{"formula": "aqueous reaction Si(CH3)(OH)2-OH + H2O (Si–O cleavage, low-k organosilicate cluster model)", "case": "associative pathway in pure water, 3 extra explicit H2O", "xc": "DLPNO-CCSD(T)/CBS//B3LYP-D4 plus ωB97M-V/SMD solvation", "remark": "this method missed its lab check", "Gibbs energy barrier at 25 °C (largest rise from the reactants or any minimum reached first) [kJ/mol]": 122.4, "log10 of the Eyring rate per bond in s⁻¹ (25 °C, in pure water)": -8.7}
{"formula": "the aqueous cleavage of the Si-Si bond of SiH3-SiH3 (a cluster model of silicon) by F⁻", "case": "1 further explicit water, etchant at 1 mol/L, associative path", "xc": "LC-ωPBE-D3(BJ)/SMD//B3LYP-D4", "remark": "this method missed its lab check; rough, as its top isn't a saddle; with so few waters the barrier may be far off", "Gibbs energy barrier at 25 °C (largest rise from the reactants or any minimum reached first) [kJ/mol]": 72.3, "log10 of the Eyring rate per bond in s⁻¹ (25 °C, 1 mol/L of etchant)": 0.1}
{"formula": "breaking of the Cd-Se bond in a cluster model of CdSe, Cd(OH)(H2O)2-SeH, on reaction with HBr in the aqueous phase", "case": "with 3 extra waters treated explicitly, 1 mol L⁻¹ preassembled etchant, metal first coordinates the incoming group", "xc": "ωB97M-V/C-PCM//B3LYP-D4", "remark": "this method missed its lab check; the metal has fewer neighbors than in many solids, so may react far more easily than its film; the metal may hold too few waters; ωB97M-V's barriers on metals are below measured ones", "Gibbs energy barrier at 25 °C (largest rise from the reactants or any minimum reached first) [kJ/mol]": 51.1, "log10 of the Eyring rate per bond in s⁻¹ (25 °C, 1 mol/L of preassociated etchant)": 3.8}
{"formula": "aqueous cleavage of the Si-O bond of Si(CH=CH2)(CH3)2-OSiH3 (a cluster model of a silylated oxide or low-k film) by water (helped by H3PO4)", "case": "3 additional explicit H₂O, etchant at 1 mol L⁻¹, associative reaction path", "xc": "PBE0-D3(BJ)/SMD//B3LYP-D4", "remark": "this method missed its lab check", "Gibbs energy barrier at 25 °C (largest rise from the reactants or any minimum reached first) [kJ/mol]": 103.9, "log10 of the Eyring rate per bond in s⁻¹ (25 °C, 1 mol/L of etchant)": -5.4}
{"formula": "Si-O scission by HF with HCl (aqueous, SiO2 modeled as the cluster Si(OSiH3)(OH)2-OH)", "case": "3 more waters included explicitly, 1 mol dm⁻³ etchant with its components already associated, proceeds associatively, not by the lowest path found", "xc": "ωB97M-V/C-PCM//B3LYP-D4", "remark": "this method missed its lab check", "Gibbs energy barrier at 25 °C (largest rise from the reactants or any minimum reached first) [kJ/mol]": 58.5}
{"formula": "breaking of the Sc-O bond in a cluster model of Sc2O3, ScCl2(H2O)-OSc(OH)2(H2O), on reaction with HCl in the aqueous phase", "case": "pathway via initial coordination of the entering group to the metal, an alternative to the lowest one located, 3 additional explicit waters, preassembled etchant at 1 mol/L", "xc": "r²SCAN-D4/SMD//B3LYP-D4", "remark": "this method missed its lab check; the metal has fewer neighbors than in many solids, so may react far more easily than its film; the metal may hold too few waters; ωB97M-V's barriers on metals are below measured ones; forms with a further bridge, which can be much lower, were left out", "Gibbs energy barrier at 25 °C (largest rise from the reactants or any minimum reached first) [kJ/mol]": 51.5}
{"formula": "the aqueous cleavage of the Si-O bond of Si(CF3)(OH)2-OSiH3 (a cluster model of a low-k film or a silane's monolayer) by H3PO4", "case": "3 further explicit waters, etchant at 1 mol/L, associative path", "xc": "PBE0-D3(BJ)/SMD//B3LYP-D4", "remark": "this method missed its lab check", "Gibbs energy barrier at 25 °C (largest rise from the reactants or any minimum reached first) [kJ/mol]": 50.7, "log10 of the Eyring rate per bond in s⁻¹ (25 °C, 1 mol/L of etchant)": 3.9}
{"formula": "breaking of the Ge-O bond by aqueous F⁻ in germanium silicate modeled as the cluster GeF3-OSi(OH)3", "case": "1 M etchant, 3 more waters treated explicitly, associative channel, distinct from the lowest-lying path found", "xc": "LC-ωPBE-D3(BJ)/SMD//B3LYP-D4", "remark": "this method missed its lab check; rough, as a constrained structure stands in for a saddle", "Gibbs energy barrier at 25 °C (largest rise from the reactants or any minimum reached first) [kJ/mol]": 38.3}
{"formula": "hydrolysis of the Si–Ge bond in the SiGe cluster model Si(GeH3)(OH)2-GeH3 by H2O in aqueous solution", "case": "associative pathway in pure water, 2 extra explicit H2O", "xc": "PBE0-D3(BJ)/SMD//B3LYP-D4", "remark": "this method missed its lab check; ωB97M-V's barriers for Ge and SiGe are far above those from measured etch rates", "Gibbs energy barrier at 25 °C (largest rise from the reactants or any minimum reached first) [kJ/mol]": 73.8, "log10 of the Eyring rate per bond in s⁻¹ (25 °C, in pure water)": -0.1}
{"formula": "aqueous reaction SiF3-CH3 + H2O (Si–C cleavage, low-k organosilicate cluster model)", "case": "1 further explicit water, in pure water, an alternative to the lowest path found, associative path", "xc": "PBE0-D3(BJ)/SMD//B3LYP-D4", "remark": "this method missed its lab check; a structure keeps a stray imaginary mode", "Gibbs energy barrier at 25 °C (largest rise from the reactants or any minimum reached first) [kJ/mol]": 158.5}
{"formula": "the aqueous cleavage of the Ga-Sb bond of GaCl2(H2O)-SbH2 (a cluster model of GaSb) by OH⁻", "case": "3 further explicit waters, etchant at 1 mol/L, hydrolysis", "xc": "PBE0-D3(BJ)/SMD//B3LYP-D4", "remark": "this method missed its lab check; the metal has fewer neighbors than in many solids, so may react far more easily than its film; the metal may hold too few waters; ωB97M-V's barriers on metals are below measured ones", "Gibbs energy barrier at 25 °C (largest rise from the reactants or any minimum reached first) [kJ/mol]": 98.8, "log10 of the Eyring rate per bond in s⁻¹ (25 °C, 1 mol/L of etchant)": -4.5}
{"formula": "hydrolytic cleavage of the Si–O bond in aqueous Si(OH)3-OH", "case": "associative pathway in pure water, 4 extra explicit H2O", "xc": "r²SCAN-D4/SMD//B3LYP-D4", "remark": "this method missed its lab check", "Gibbs energy barrier at 25 °C (largest rise from the reactants or any minimum reached first) [kJ/mol]": 72.8, "log10 of the Eyring rate per bond in s⁻¹ (25 °C, in pure water)": 0.0}
{"formula": "breaking of the Sc-N bond in a cluster model of ScN, ScCl2(H2O)-NHSc(OH)2(H2O), on reaction with HF in the aqueous phase", "case": "1 M etchant, 3 more waters treated explicitly, bond from the metal to the incoming group forms first", "xc": "PBE0-D3(BJ)/SMD//B3LYP-D4", "remark": "this method missed its lab check; the metal has fewer neighbors than in many solids, so may react far more easily than its film; the metal may hold too few waters; ωB97M-V's barriers on metals are below measured ones; forms with a further bridge, which can be much lower, were left out", "Gibbs energy barrier at 25 °C (largest rise from the reactants or any minimum reached first) [kJ/mol]": 58.7, "log10 of the Eyring rate per bond in s⁻¹ (25 °C, 1 mol/L of etchant)": 2.5}
{"formula": "F⁻ attack on a WO2(OH)-OWO2OH cluster representing WO3 with W–O bond rupture in aqueous medium", "case": "1 M etchant, 6 more waters treated explicitly, bond from the metal to the incoming group forms first", "xc": "ωB97M-V/C-PCM//B3LYP-D4", "remark": "this method missed its lab check; the metal has fewer neighbors than in many solids, so may react far more easily than its film; the metal may hold too few waters; ωB97M-V's barriers on metals are below measured ones; forms with a further bridge, which can be much lower, were left out", "Gibbs energy barrier at 25 °C (largest rise from the reactants or any minimum reached first) [kJ/mol]": 42.1, "log10 of the Eyring rate per bond in s⁻¹ (25 °C, 1 mol/L of etchant)": 5.4}
{"formula": "the aqueous oxidation of the Si-Ge bond of SiF3-Ge(SiH3)3 (a cluster model of SiGe) by H2O2", "case": "3 further explicit waters, etchant at 1 mol/L, multistep oxidation", "xc": "ωB97M-V/C-PCM//B3LYP-D4", "remark": "this method missed its lab check; ωB97M-V's barriers for Ge and SiGe are far above those from measured etch rates", "Gibbs energy barrier at 25 °C (largest rise from the reactants or any minimum reached first) [kJ/mol]": 67.2, "log10 of the Eyring rate per bond in s⁻¹ (25 °C, 1 mol/L of etchant)": 1.0}
{"formula": "oxidation of SiH(GeH3)2-GeH3 (cluster model of SiGe) at the Si-Ge bond by CH₃CO₃H in the presence of HF in water", "case": "3 additional explicit water molecules, 1 M preassociated etchant, single-step oxidation", "xc": "ωB97M-V/SMD//B3LYP-D4", "remark": "this method missed its lab check; ωB97M-V's barriers for Ge and SiGe are far above those from measured etch rates", "Gibbs energy barrier at 25 °C (largest rise from the reactants or any minimum reached first) [kJ/mol]": 121.5, "log10 of the Eyring rate per bond in s⁻¹ (25 °C, 1 mol/L of preassociated etchant)": -8.5}